Calculated properties

K3HoOs2O9 (P-3m1, no. 164) was studied in r2SCAN (remark: 4f levels left out), where its electronic density of states N(EF) with SO coupling equals 0.24 per eV per atom.
Ra2LaWO6 (R-3m, no. 166) was studied in r2SCAN+U, where its m* of holes parallel to the (001) plane equals 4.5 mₑ and its hole eff. mass (c direction) equals 3.3 mₑ.
Within r2SCAN, Ho2SbO2 (I4/mmm) is found to have a Vzz(Sb) of -37.4 ×10²¹ V/m², an EFG asymmetry (Sb) of 0.00, a modulus of the antimony nuclear quadrupole coupling e²Qq/h of 492 MHz, a highest-frequency Sb NQR line of 147 MHz, a Vzz(O) of 1.22 ×10²¹ V/m² and an EFG asymmetry (O) of 0.00.
Mg2Pd2Zn (Immm, no. 71) was studied in r2SCAN, where its average net Bader charge per Mg atom equals 1.56 e, its average net Bader charge per Pd atom equals -1.58 e and its average net Bader charge per Zn atom equals 0.05 e.
C12H12HoNaO12 (C2221, no. 20) was studied in r2SCAN+rVV10 shifted to the HSE06 gap (remark: 4f levels left out), where its direct optical absorption onset E_onset at 1 μm⁻¹ equals 4.46 eV, its calculated absorption onset relative to the band gap equals 0.70 eV, its direct optical absorption onset E_onset at 10 μm⁻¹ equals 4.51 eV, its α_direct at λ = 589 nm equals 0.00 per μm and its maximum theoretical PV efficiency for a 0.5-micrometer-thick absorber (direct absorption only) equals 0.0 %.
Within r2SCAN, RuAl12 (Im-3, no. 204) is found to have a real part of the relative permittivity at 633 nm of -16 and an imaginary part of the dielectric function at 633 nm of 48.
Within r2SCAN+SOC, Cu6Fe2SnS8 (P-4m2, no. 115) is found to have a magnetocrystalline anisotropy constant of -0.24 MJ/m³ and a MAE of -0.23 meV per magnetic atom.
Within r2SCAN, Hf3Co8Ga (R3m) (remark: metallic, and in good metals electrons carry most of the heat) is found to have a Pugh ratio (K/G) of 3.12, a compressional wave velocity of 4.75 km s⁻¹, a S-wave velocity VS of 2.25 km s⁻¹, an average sound velocity of 2.53 km s⁻¹, a θD of 319 K and an amorphous limit of the lattice thermal conductivity of 0.92 W m-1 K-1.